ωB97M-V//ωB97X-D3(BJ) predicts that gaseous Ti(NMe2) (name: (dimethylamido)titanium) (remark: the doublet is spin-contaminated, so the true gap may differ much; a ground state's spin is unsure) has an electronic energy of the doublet relative to the quartet of 0.13 eV.
ωB97M-V//ωB97X-D3(BJ) predicts that gaseous Rh(Me-amd)⁻ (quartet, anion of: (N,N'-dimethylacetamidinato)rhodium) (remark: the doublet is spin-contaminated, so the true gap may differ much; a ground state's spin is unsure) has an electronic energy of the doublet relative to the quartet of -0.03 eV.
PBE0-D3(BJ)//ωB97X-D3(BJ) predicts that gaseous Ir(OH)⁺ (quartet, cation of: hydroxoiridium) (remark: the doublet is spin-contaminated, so the true gap may differ much) has an electronic energy of the doublet relative to the quartet of 0.32 eV.
PBE0-D3(BJ)//ωB97X-D3(BJ) gives gaseous Nb(NtBu)(OH)⁻ (quartet, anion of: (tert-butylimido)(hydroxo)niobium) (remark: the doublet is spin-contaminated, so the true gap may differ much; a ground state's spin is unsure) an electronic energy of the doublet relative to the quartet of 0.18 eV.
PBE0-D3(BJ)//ωB97X-D3(BJ) predicts that gaseous TaHCl2⁻ (quartet, anion of: dichlorohydridotantalum) (remark: a ground state's spin is unsure) has an electronic energy of the doublet relative to the quartet of 0.25 eV.
r2SCAN-D4//ωB97X-D3(BJ) gives gaseous RuFCl2 (name: dichlorofluororuthenium) an electronic energy of the doublet relative to the quartet of 0.59 eV.
r2SCAN-D4//ωB97X-D3(BJ) gives gaseous RuOI (name: iodooxoruthenium) (remark: the doublet is spin-contaminated, so the true gap may differ much; a ground state's spin is unsure) an electronic energy of the doublet relative to the quartet of 0.24 eV.
ωB97M-V//ωB97X-D3(BJ) gives gaseous Mo(EtCp)2⁺ (quartet, cation of: bis(ethylcyclopentadienyl)molybdenum) an electronic energy of the doublet relative to the quartet of 0.29 eV.
ωB97M-V//ωB97X-D3(BJ) gives gaseous PtF4⁺ (quartet, cation of: platinum tetrafluoride) (remark: the doublet is spin-contaminated, so the true gap may differ much) an electronic energy of the doublet relative to the quartet of 0.41 eV.
r2SCAN-D4//ωB97X-D3(BJ) predicts that gaseous Ni(OH)(Me-amd)⁺ (quartet, cation of: (N,N'-dimethylacetamidinato)(hydroxo)nickel) (remark: the doublet is spin-contaminated, so the true gap may differ much; a ground state's spin is unsure) has an electronic energy of the doublet relative to the quartet of 0.16 eV.
ωB97M-V//ωB97X-D3(BJ) gives gaseous ZrCpH⁻ (quartet, anion of: (cyclopentadienyl)hydridozirconium) (remark: the doublet is spin-contaminated, so the true gap may differ much; a ground state's spin is unsure) an electronic energy of the doublet relative to the quartet of -0.03 eV.
ωB97M-V//ωB97X-D3(BJ) predicts that gaseous Ru(NMe2) (name: (dimethylamido)ruthenium) (remark: the doublet is spin-contaminated, so the true gap may differ much) has an electronic energy of the doublet relative to the quartet of 0.42 eV.
PBE0-D3(BJ)//ωB97X-D3(BJ) gives gaseous MoO2⁻ (quartet, anion of: molybdenum dioxide) (remark: the doublet is spin-contaminated, so the true gap may differ much) an electronic energy of the doublet relative to the quartet of 0.43 eV.
B2GP-PLYP-D3(BJ)//ωB97X-D3(BJ) predicts that gaseous Ru(PhEt)⁻ (quartet, anion of: (ethylbenzene)ruthenium) (remark: the doublet is spin-contaminated, so the true gap may differ much) has an electronic energy of the doublet relative to the quartet of 0.41 eV.
PBE0-D3(BJ)//ωB97X-D3(BJ) predicts that gaseous WH4⁻ (quartet, anion of: tungsten tetrahydride) (remark: the doublet is spin-contaminated, so the true gap may differ much) has an electronic energy of the doublet relative to the quartet of 0.39 eV.
r2SCAN-D4//ωB97X-D3(BJ) gives gaseous ReO(NMe2)⁺ (quartet, cation of: (dimethylamido)oxorhenium) (remark: the doublet is spin-contaminated, so the true gap may differ much) an electronic energy of the doublet relative to the quartet of 0.33 eV.
B2GP-PLYP-D3(BJ)//ωB97X-D3(BJ) predicts that gaseous ZrCpBr⁻ (quartet, anion of: bromo(cyclopentadienyl)zirconium) (remark: the doublet is spin-contaminated, so the true gap may differ much; a ground state's spin is unsure) has an electronic energy of the doublet relative to the quartet of 0.08 eV.
ωB97M-V//ωB97X-D3(BJ) gives gaseous CoH(CO)⁺ (quartet, cation of: carbonylhydridocobalt) (remark: a ground state's spin is unsure) an electronic energy of the doublet relative to the quartet of 0.17 eV.
PBE0-D3(BJ)//ωB97X-D3(BJ) predicts that gaseous MoSF2⁻ (quartet, anion of: difluorosulfidomolybdenum) has an electronic energy of the doublet relative to the quartet of 0.35 eV.
B2GP-PLYP-D3(BJ)//ωB97X-D3(BJ) predicts that gaseous RuF2(CO)2⁺ (quartet, cation of: dicarbonyldifluororuthenium) has an electronic energy of the doublet relative to the quartet of 0.48 eV.
ωB97M-V//ωB97X-D3(BJ) gives gaseous Co(NMe2)⁺ (quartet, cation of: (dimethylamido)cobalt) (remark: the doublet is spin-contaminated, so the true gap may differ much) an electronic energy of the doublet relative to the quartet of 0.25 eV.
r2SCAN-D4//ωB97X-D3(BJ) predicts that gaseous MoF2Cl2⁻ (quartet, anion of: dichlorodifluoromolybdenum) (remark: the doublet is spin-contaminated, so the true gap may differ much) has an electronic energy of the doublet relative to the quartet of 0.52 eV.
ωB97M-V//ωB97X-D3(BJ) predicts that gaseous RuF2⁺ (quartet, cation of: ruthenium difluoride) (remark: the doublet is spin-contaminated, so the true gap may differ much) has an electronic energy of the doublet relative to the quartet of 0.31 eV.
ωB97M-V//ωB97X-D3(BJ) predicts that gaseous Ta(SH)⁺ (quartet, cation of: (sulfanyl)tantalum) (remark: the doublet is spin-contaminated, so the true gap may differ much) has an electronic energy of the doublet relative to the quartet of 0.19 eV.
r2SCAN-D4//ωB97X-D3(BJ) gives gaseous IrBr⁺ (quartet, cation of: iridium monobromide) (remark: the doublet is spin-contaminated, so the true gap may differ much) an electronic energy of the doublet relative to the quartet of 0.53 eV.
PBE0-D3(BJ)//ωB97X-D3(BJ) predicts that gaseous MoO(acac)2⁻ (quartet, anion of: bis(acetylacetonato)oxomolybdenum) (remark: a ground state's spin is unsure) has an electronic energy of the doublet relative to the quartet of 0.23 eV.
PBE0-D3(BJ)//ωB97X-D3(BJ) predicts that gaseous Ta(OEt)⁺ (quartet, cation of: ethoxotantalum) (remark: the doublet is spin-contaminated, so the true gap may differ much; a ground state's spin is unsure) has an electronic energy of the doublet relative to the quartet of 0.27 eV.
B2GP-PLYP-D3(BJ)//ωB97X-D3(BJ) predicts that gaseous NBr⁻ (quartet, in loosely held pieces, anion of: nitrogen monobromide) has an electronic energy of the doublet relative to the quartet of 0.41 eV.
PBE0-D3(BJ)//ωB97X-D3(BJ) predicts that gaseous MoCl3(PMe3)2 (name: trichlorobis(trimethylphosphine)molybdenum) has an electronic energy of the doublet relative to the quartet of 0.29 eV.
r2SCAN-D4//ωB97X-D3(BJ) gives gaseous Ru(CO)(N2)⁺ (quartet, cation of: carbonyl(dinitrogen)ruthenium) an electronic energy of the doublet relative to the quartet of 0.13 eV.
B2GP-PLYP-D3(BJ)//ωB97X-D3(BJ) predicts that gaseous TaI⁺ (quartet, cation of: tantalum monoiodide) (remark: the doublet is spin-contaminated, so the true gap may differ much) has an electronic energy of the doublet relative to the quartet of 0.33 eV.
B2GP-PLYP-D3(BJ)//ωB97X-D3(BJ) gives gaseous RuMe2⁻ (quartet, anion of: dimethylruthenium) (remark: a ground state's spin is unsure) an electronic energy of the doublet relative to the quartet of 0.37 eV.